Calculated properties

beta-silicon nitride (P6₃/m, #176), neutral point defect Liᵢ, 42-atom cell, Si-rich; AM05 (remark: doubtful: it includes the strain energy of another functional's geometry); ΔEf: 2.2 eV
monoclinic Pt₃S₂Se₄ (C2/m, #12), neutral point defect S(Pt) (site 2 of 2), 27-atom cell, from the pure elements; PBE+D3(BJ); ΔEf: 1.6 eV